amorphous Hf0.85Nb0.08Ta0.07Ox; r2SCAN+rVV10 (remark: a learned potential made the glass); mass density 8.992 g cm⁻³; elastic modulus 146 GPa; average cation coordination number 6.43; mean bond distance 2.089 Å; formation energy E_f -3.60 eV per atom
amorphous Si₅₉C₂₁H₂₀ (density 2.322 g/cm³); r2SCAN+rVV10 (remark: a learned potential made the glass); elastic modulus 126 GPa; mean bond distance 2.115 Å; formation energy E_f 0.194 eV per atom; mean normal stress (positive in compression) -0.11 GPa
amorphous Ta0.51Zn0.38La0.11O1.82; r2SCAN+rVV10 (remark: a learned potential made the glass); mass density 7.212 g cm⁻³; elastic modulus 97.6 GPa; average cation coordination number 5.45; mean bond distance 2.068 Å; formation energy E_f -2.75 eV per atom
amorphous zirconium silicon oxynitride (Zr0.93Si0.07O1.24N0.507); DFT-r2SCAN (remark: a learned potential made the glass); DC dielectric constant 24.9
amorphous Al0.76Ti0.16Hf0.08Ox; DFT-r2SCAN (remark: a learned potential made the glass); DC dielectric constant 11.9
amorphous Al0.57Ba0.22Ti0.21O1.49; r2SCAN+rVV10 (remark: a learned potential made the glass); mass density 3.848 g cm⁻³; elastic modulus 84.0 GPa; average cation coordination number 5.21; mean bond distance 2.151 Å; formation energy E_f -3.28 eV per atom
amorphous As40S50Se10; r2SCAN with HSE06's shift (remark: a learned potential made the glass); refractive index (1550 nm) 2.552
amorphous Si57La37B6 oxide; r2SCAN+rVV10 (remark: a learned potential made the glass); mass density 4.057 g cm⁻³; elastic modulus 71.0 GPa; average cation coordination number 5.15; mean bond distance 2.081 Å; formation energy E_f -3.27 eV per atom
amorphous Si0.5B0.25Na0.25O1.5; r2SCAN with HSE06's shift (remark: a learned potential made the glass); calculated Eg (Tauc) 6.56 eV; refractive index (633 nm) 1.469
amorphous Si0.68Li0.16P0.16O1.84; r2SCAN+rVV10 (remark: a learned potential made the glass); mass density 2.218 g cm⁻³; elastic modulus 54.1 GPa; average cation coordination number 3.92; mean bond distance 1.652 Å; formation energy E_f -2.81 eV per atom
amorphous Ge20Te67Se13; r2SCAN+rVV10 (remark: a learned potential made the glass); mass density 5.280 g cm⁻³; elastic modulus 20.1 GPa; average coordination number Z 2.51; mean bond distance 2.658 Å; formation energy E_f 0.0330 eV per atom
amorphous SiH (atomic ratio Si:H = 66:34, 2.132 g/cm3); r2SCAN+rVV10 (remark: a learned potential made the glass); elastic modulus 81.0 GPa; average coordination number Z 4.01; mean bond distance 2.323 Å; formation energy E_f 0.212 eV per atom; mean normal stress (positive in compression) 4.5 GPa
amorphous tin indium oxide (In/(Sn+In) = 0.22); r2SCAN with HSE06's shift (remark: a learned potential made the glass); refractive index (633 nm) 2.077
amorphous Si45Al28Sr27 oxide; a learned potential; mass density 3.072 g cm⁻³; atomic number density ρ0 69.14 atoms/nm³; average cation coordination number 4.828
amorphous In77Zn23 oxide; r2SCAN with HSE06's shift (remark: a learned potential made the glass); refractive index (633 nm) 2.155
amorphous indium zinc oxide (Zn/(In+Zn) = 0.08); DFT-r2SCAN (remark: a learned potential made the glass); DC dielectric constant 15.3
amorphous As19Te48.6Se32.4; r2SCAN+D3 (remark: a learned potential made the glass); energy of formation 0.0686 eV per atom
amorphous Ta0.53Si0.47O2.27; DFT-r2SCAN (remark: a learned potential made the glass); DC dielectric constant 8.93
amorphous Se0.4Ge0.38Te0.22; r2SCAN with HSE06's shift (remark: a learned potential made the glass; this method failed a lab check: Tauc gap, between like materials); calculated Eg (Tauc) 0.871 eV
amorphous Ga0.47In0.3Hf0.14Sn0.09O1.61; r2SCAN with HSE06's shift (remark: a learned potential made the glass); refractive index (633 nm) 2.003
amorphous Se0.68Ge0.32; r2SCAN with HSE06's shift (remark: a learned potential made the glass); refractive index (1550 nm) 2.484
amorphous Si0.59Zr0.19B0.16P0.06O1.95; DFT-r2SCAN (remark: a learned potential made the glass); DC dielectric constant 5.52
amorphous Ge40Se60; DFT-HSE06 (remark: a learned potential made the glass); calculated band gap (tail states excluded) 2.09 eV
amorphous S0.66Si0.17Se0.17; DFT-r2SCAN (remark: a learned potential made the glass); DC dielectric constant 4.83